Computed values

Compound	Space group	Functional	Result
monoclinic CoO₂ (cobalt(IV) oxide)	C2/m	r2SCAN+U+rVV10	C46 4.1 GPa
tetragonal Ba₂IrPt₃Sn₄	P4̄m2	r2SCAN	density of states at the Fermi level 0.56 per eV per atom
monoclinic Lu₂Br₃	C2/m	r2SCAN+rVV10 shifted to the HSE06 gap	theoretical E_onset − Eg 0.35 eV; direct-transition absorption onset at α = 10 × 10⁴ cm⁻¹ 1.95 eV; absorption coefficient at 589 nm from direct transitions 17 per μm; maximum theoretical PV efficiency for a 0.5-micrometer-thick absorber (direct absorption only) 22.4 %
tetragonal Np(P₂S₆)₂	I4₁/a	r2SCAN	absolute local spin moment on Np including SOC 2.82 Bohr magnetons; net μ_spin (SOC) 2.85 μB per formula unit
RbCdIn2Br5	I4/mcm	r2SCAN+rVV10	formation energy relative to the convex hull 31 meV atom⁻¹; E_coh per atom 2.76 eV atom⁻¹; ρ 4.81 g/cm^3
Mg4NiO5	C2/m	r2SCAN+U	B/G ratio 1.35; longitudinal speed of sound 9.07 km/s; transverse sound velocity 5.54 km/s; average speed of sound 6.11 km/s; θD 867 K; minimum lattice thermal conductivity 2.5 W/(m K)
rhombohedral InTe (indium(II) telluride)	R3m	r2SCAN with spin–orbit coupling	spin-orbit-induced spin splitting in the valence band 0.00 meV; VB spin-splitting coefficient α 0.15 eV Å; CB spin splitting 17 meV; conduction band spin splitting parameter αc 0.68 eV Å
monoclinic Rb₃YU₂Te₆	C2/m	r2SCAN+rVV10	EFG tensor eigenvalue Vzz for Y 0.059 ×10²¹ V/m²; Y quadrupolar asymmetry parameter ηQ 0.53
monoclinic ScTa₅C₄	C2/m	r2SCAN	Fermi-level density of states g(EF) in the presence of SOC 0.32 per eV per atom; cohesive energy with SOC 7.86 eV atom⁻¹
rhombohedral Rh₃Zn₃Sb	R3̄m	r2SCAN	ħω_p (intraband, unscreened) 3.73 eV; minimum unscreened plasma energy over polarizations 3.65 eV; position of the lowest plasmon resonance 13.92 eV; localised surface plasmon Q factor (−ε1/ε2) for 633 nm light 0.43; solar absorptance of an opaque sample 40 %; light transmittance τv of a 10 nm layer 25 %
La8Al2Si	C2/m	r2SCAN	dNN(La–Si) 3.02 Å; dNN(La–Al) 3.28 Å
monoclinic K₂RuOs₃O₁₂	C2	r2SCAN	Bader volume averaged over K sites 23.3 Å3; Bader volume averaged over Ru sites 10.1 Å3; Bader volume averaged over Os sites 10.0 Å3; Bader volume averaged over O sites 14.0 Å3
tetragonal Cu₉Zn₂Ga	P4/mmm	r2SCAN	Fermi-level DOS projected onto Cu 3d orbitals (per eV per Cu atom) 0.095; Fermi-level DOS projected onto Zn 3d orbitals (per eV per Zn atom) 0.007; Fermi-level DOS projected onto Ga 4s orbitals (per eV per Ga atom) 0.075; Fermi-level DOS projected onto Ga 4p orbitals (per eV per Ga atom) 0.48
orthorhombic La₂ZnIn	Pmm2	r2SCAN	average volume per atom 28.2 Å³/atom
tetragonal YPd₅S	P4/mmm	r2SCAN	Bader volume averaged over Y sites 13.0 Å3; Bader volume averaged over Pd sites 17.7 Å3; Bader volume averaged over S sites 14.5 Å3
tetragonal Ca₂ZnGe₂O₇	P4̄2₁m	r2SCAN	number of electrons in occupied 3d states per Zn atom 9.9; VBM-referenced center of mass of the occupied Zn 3d partial DOS -3.44 eV; number of electrons in occupied 4s states per Ge atom 0.5; VBM-referenced center of mass of the occupied Ge 4s partial DOS -6.65 eV; number of electrons in occupied 4p states per Ge atom 1.0; VBM-referenced center of mass of the occupied Ge 4p partial DOS -3.78 eV